Computed values

At the GGA-PBEsol level, N diffusion along the Σ17 (410)[001] symmetric tilt grain boundary in fcc Cu (remark: the same calculation in r2SCAN missed its lab check) shows an interstitial N migration energy along [001] of 0.59 eV and an interstitial N migration energy along [1-40] of 1.47 eV.